amorphous WO3 with 4.1 OH/nm² (model of the native oxide on W), reaction O-H* + Mo(NtBu)2(NMe2)2 → O-Mo(NtBu)2(NMe2)* + HNMe2 (Mo(NtBu)2(NMe2)2 = bis(tert-butylimido)bis(dimethylamido)molybdenum), lateral cell area: 1.46 nm² by rev-vdW-DF2//r2SCAN+rVV10 (remark: not checked against measurements; one patch of a glass that a learned potential made; other bonds change too; the product isn't quite the equation's) => reaction energy including product desorption, relative to the separated reactants -1.42 eV
NH3* → NH2* + H* on Ru(10-15) precovered with 8.9 O/nm², simulation cell of 1.35 nm² in the surface plane by rev-vdW-DF2 (remark: not checked against measurements; the layer rearranges into a higher form than its reference, and a lower one may exist; the search may have missed a lower arrangement of the layer) => reaction energy at infinite separation of the adsorbed species 0.65 eV